Calculated properties

GGA-PBEsol run on bixbyite In2O3 (Ia-3), Ga on In's site, S6-symmetric In site, charge +2 (remark: rough, as an atom is too loosely held to be harmonic) finished: minimum principal value of the onsite force-constant tensor Φii of the gallium atom = 6.6 eV/Å², on-site force constant of Ga along the intermediate principal axis = 21.3 eV/Å², Ga self-force constant along the stiffest principal axis = 22.4 eV/Å²
r²SCAN run on alpha-Ga2O3 finished: minimum principal value of the onsite force-constant tensor Φii of the gallium atom = 15.2 eV/Å², on-site force constant of Ga along the intermediate principal axis = 19.5 eV/Å², Ga self-force constant along the stiffest principal axis = 19.5 eV/Å²
HSE run on B4 ZnO, Ga at the Zn position, in the q = +1 charge state finished: minimum principal value of the onsite force-constant tensor Φii of the gallium atom = 20.2 eV/Å², on-site force constant of Ga along the intermediate principal axis = 21.6 eV/Å², Ga self-force constant along the stiffest principal axis = 21.6 eV/Å²
HSE run on zinc-blende GeSi (No. 216), Ga at the Ge position, ordered cell, defect charge -1 finished: on-site IFC of Ga (isotropic) = 11.3 eV/Å²
r²SCAN run on 4H-SiC (No. 186), Ga at the C position, 4H polytype, hexagonal carbon site, q = +2, 3 unpaired spins finished: minimum principal value of the onsite force-constant tensor Φii of the gallium atom = 15.7 eV/Å², on-site force constant of Ga along the intermediate principal axis = 16.1 eV/Å², Ga self-force constant along the stiffest principal axis = 16.1 eV/Å²
GGA-PBEsol run on cubic BAs (No. 216), Ga at the B position, uncharged finished: on-site IFC of Ga (isotropic) = 16.7 eV/Å²
GGA-PBEsol run on cubic C (No. 227), substitutional Ga impurity, in the q = -1 charge state finished: on-site IFC of Ga (isotropic) = 43.6 eV/Å²
r²SCAN run on β-Si3N4 (P63/m), Ga on Si's site, charge -1 finished: minimum principal value of the onsite force-constant tensor Φii of the gallium atom = 21.9 eV/Å², on-site force constant of Ga along the intermediate principal axis = 24.2 eV/Å², Ga self-force constant along the stiffest principal axis = 27.6 eV/Å²